[DD-r2SCAN] InP (indium phosphide), Ru_{In}, global-minimum configuration found for each charge state: isotropic elastic dipole in charge state +1 with the Fermi level at the VBM (positive for lattice expansion) = -7.0 eV
[DFT (r2SCAN)] c-boron arsenide, Be_{B}, global-minimum configuration found for each charge state (remark: not checked against measurements): isotropic elastic dipole in charge state -1 with the Fermi level at the VBM (positive for lattice expansion) = 4.8 eV